Simulation summary

Formula & Case & Functional & Remark & Result \\
\hline
RuAl(110)-supported Zn_6 cluster (bare support) & lowest-energy geometry found, no chemical reaction with the support & DFT (PBEsol) & the same calculation in r2SCAN+rVV10 missed its lab check; a larger cell may hold a lower, longer shape & E$_b$/n relative to isolated adatoms (positive = attractive) 0.14 eV; energy to remove one atom from the cluster as an isolated adatom 0.25 eV; formation energy per atom with respect to bulk metal -0.50 eV; average binding energy per atom of the supported cluster, free-atom reference (positive = bound) 2.08 eV; fragmentation energy, N → 4 + 2 atoms, both fragments adsorbed 0.34 eV; fragmentation energy, N → 3 + 3 atoms, both fragments adsorbed -0.12 eV \\
Nb cluster with 2 atoms on Mo(110) & lowest-energy geometry found, no chemical reaction with the support & r2SCAN+rVV10 & this method missed its lab check & E$_b$/n relative to isolated adatoms (positive = attractive) 0.26 eV; energy to remove one atom from the cluster as an isolated adatom 0.53 eV; formation energy per atom with respect to bulk metal 0.49 eV; average binding energy per atom of the supported cluster, free-atom reference (positive = bound) 6.27 eV \\
a 3-atom Fe cluster on TiN(111), with a full layer of O in the places of the next N & lowest form found, unreacted with the surface & r2SCAN+rVV10 & this method missed its lab check; rests on an intact structure that is metastable against reacting with the surface; an idealized termination & E$_b$/n relative to isolated adatoms (positive = attractive) 0.02 eV; energy to remove one atom from the cluster as an isolated adatom 0.46 eV; formation energy per atom with respect to bulk metal 1.95 eV; average binding energy per atom of the supported cluster, free-atom reference (positive = bound) 2.94 eV \\
5-atom Nb cluster on the bare (001) surface of tetragonal, β-Mo$_2$N-type W$_2$N & lowest-energy geometry found, no chemical reaction with the support & RPBE & the same calculation in r2SCAN+rVV10 missed its lab check; rests on an intact structure that is metastable against reacting with the surface; the surface is metastable, as it has a lower form & E$_b$/n relative to isolated adatoms (positive = attractive) 0.70 eV; energy to remove one atom from the cluster as an isolated adatom 0.63 eV; formation energy per atom with respect to bulk metal 0.64 eV; average binding energy per atom of the supported cluster, free-atom reference (positive = bound) 5.74 eV; fragmentation energy, N → 3 + 2 atoms, both fragments adsorbed 1.70 eV \\
TaC(100)-supported Ni_6 cluster (bare support) & lowest-energy geometry found, no chemical reaction with the support & RPBE & the same calculation in r2SCAN+rVV10 missed its lab check & E$_b$/n relative to isolated adatoms (positive = attractive) 0.68 eV; energy to remove one atom from the cluster as an isolated adatom 0.78 eV; formation energy per atom with respect to bulk metal 0.46 eV; average binding energy per atom of the supported cluster, free-atom reference (positive = bound) 3.67 eV; fragmentation energy, N → 4 + 2 atoms, both fragments adsorbed 0.48 eV; fragmentation energy, N → 3 + 3 atoms, both fragments adsorbed 0.71 eV \\
cluster of 3 Nb atoms on α-cristobalite SiO$_2$(101) with 4.9 surface F per nm² & lowest-energy geometry found, no chemical reaction with the support & DFT (PBEsol) & the same calculation in r2SCAN+rVV10 missed its lab check; a much lower form may have been missed; rests on an intact structure that is metastable against reacting with the surface; the flat form isn't level & E$_b$/n relative to isolated adatoms (positive = attractive) 3.63 eV; energy to remove one atom from the cluster as an isolated adatom 5.30 eV; formation energy per atom with respect to bulk metal 3.66 eV \\
cluster of 3 platinum atoms on hydroxylated monoclinic HfO$_2$($\bar{1}$11) with 2.3 terminal OH per nm² and 2.3 bridging OH per nm² & lowest-energy geometry found, no chemical reaction with the support & rev-vdW-DF2 & the same calculation in r2SCAN+rVV10 missed its lab check & E$_b$/n relative to isolated adatoms (positive = attractive) 0.21 eV; formation energy per atom with respect to bulk metal 1.94 eV \\
Ta_3 on single-layer MoSe$_2$ & lowest-energy geometry found, no chemical reaction with the support & r2SCAN+rVV10 & this method missed its lab check; rests on an intact structure that is metastable against reacting with the surface & E$_b$/n relative to isolated adatoms (positive = attractive) 2.07 eV; formation energy per atom with respect to bulk metal 3.73 eV; average binding energy per atom of the supported cluster, free-atom reference (positive = bound) 4.58 eV \\
Ta cluster with 5 atoms on Pt(111) & lowest-energy geometry found, no chemical reaction with the support & RPBE & the same calculation in r2SCAN+rVV10 missed its lab check; rests on an intact structure that is metastable against reacting with the surface & E$_b$/n relative to isolated adatoms (positive = attractive) -0.50 eV; energy to remove one atom from the cluster as an isolated adatom -0.44 eV; formation energy per atom with respect to bulk metal 0.52 eV; average binding energy per atom of the supported cluster, free-atom reference (positive = bound) 6.96 eV; fragmentation energy, N → 3 + 2 atoms, both fragments adsorbed 0.14 eV \\
a 3-atom Mn cluster on bare NiSi(010), in the setting Pnma, whose b is the shortest axis & lowest form found, including any reaction with the surface & r2SCAN+rVV10 & this method missed its lab check; may include a change of the surface itself; it reacts with the surface, and a lower structure may well be missing; its magnetic state differs between methods; the thin slab distorts; the surface is metastable, as it has a lower form & E$_b$/n relative to isolated adatoms (positive = attractive) 0.02 eV; average binding energy per atom of the supported cluster, free-atom reference (positive = bound) 3.95 eV \\
a 5-atom Mn cluster on bare GaN(10-10) & lowest form found, unreacted with the surface & rev-vdW-DF2 & the same calculation in r2SCAN+rVV10 missed its lab check; the intact adatom is only metastable & E$_b$/n relative to isolated adatoms (positive = attractive) 0.49 eV; energy to remove one atom from the cluster as an isolated adatom 0.94 eV \\
Zn_4/1T-PtSe$_2$ (monolayer) & lowest-energy geometry found, no chemical reaction with the support & HSE06+D3(BJ)//r2SCAN+rVV10 & the same calculation in r2SCAN+rVV10 missed its lab check; the flat form isn't level & E$_b$/n relative to isolated adatoms (positive = attractive) 0.26 eV; average binding energy per atom of the supported cluster, free-atom reference (positive = bound) 0.59 eV; fragmentation energy, N → 2 + 2 atoms, both fragments adsorbed 0.54 eV \\